Task: estimate the r2SCAN+rVV10 result for Hf4Al3 intermetallic (P6/mmm).
Answer: average DOS within approximately ±0.2 eV of the Fermi level 0.358 states/eV per atom

Q: What does DFT-LDA give for Nb3TaPN3 (Cm)?
A: The average DOS within approximately ±0.4 eV of the Fermi level is 0.137 states/eV per atom.